DFT results

According to r²SCAN molecular dynamics, the recoil ejection of TiH from the surface of bare TiN(100) + 2.8 H/nm² (surface-normal impulse toward the vacuum on all of TiH, linked to the slab by 5 Ti–N bonds, its Ti located 1.74 Å below the uppermost atom, 0.71 nm² cell at 0 K) (remark: not checked against measurements) has an estimated residual outward kinetic energy of TiH after escape, for a recoil energy of 8.873 eV of 0.06 eV, an estimated residual outward kinetic energy of TiH after escape, for a recoil energy of 9.361 eV of 0.65 eV and an estimated residual outward kinetic energy of TiH after escape, for a recoil energy of 12.21 eV of 3.33 eV.